Calculated properties

hexagonal LiCaP (space group P-62m), -1% (0001) biaxial strain by PBEsol => direction-averaged hole mass m<sub>h</sub> (harmonic mean) 0.312 m0, E<sub>strain</sub> 1.454 meV per atom, mean in-plane normal stress in the tension-positive convention -1.108 GPa
germanium monoselenide (GeSe), 2D sheet by PBE => IP 4.6 eV
CrCTe (space group Pmn21), +2% biaxial strain in the (010) plane by PBE => longest C–neighbour distance in the first coordination sphere 2.185 Å, (010) out-of-plane strain -1.584 %
CuAu-ordered GaAs<sub>0.5</sub>P<sub>0.5</sub> by PBE+D3(BJ) => direction-averaged hole mass m<sub>h</sub> (harmonic mean) 0.135 m0
SnGe3O8 (space group C2/m) by GW (G0W0 from PBE) => computed smallest direct gap 3.513 eV
rhombohedral ordered InSe<sub>0.5</sub>S<sub>0.5</sub> (space group R3m), +1.5% strain applied along the [0001] axis by LDA (remark: without LO-TO splitting) => highest Γ-point phonon frequency 272 cm⁻¹
Sr2TiFeO6 (space group Fm-3m), on the lattice of Sr2RuFeO6 by r2SCAN => magnetic moment 0.4 μB per atom
TaWNb (space group P3m1) by PBEsol => DOS near E<sub>F</sub> (about ±0.2 eV) 0.987 states/eV per atom, Fermi-surface average of v<sub>F</sub> 4.945 10⁵ m/s
Hg7SeSTe5 (space group Cm) by PET-MAD-S 1.6 (machine-learned potential) => cell volume per atom 33 Å³ per atom
tetragonal HfSnSi<sub>2</sub>O<sub>8</sub> (space group I-4m2), fixed HfGeSi<sub>2</sub>O<sub>8</sub> cell by r2SCAN => direction-averaged hole mass m<sub>h</sub> (harmonic mean) 1.934 m0
chalcopyrite BeSiN2 (space group I-42d) by PBE (remark: doubtful) => direction-averaged hole mass m<sub>h</sub> (harmonic mean) 0.683 m0
hexagonal ordered W<sub>0.5</sub>Mo<sub>0.5</sub>Te<sub>2</sub> (space group P-6m2) by LDA (remark: doubtful: it includes the strain energy of another functional's geometry) => E<sub>f</sub> -0.2 eV atom⁻¹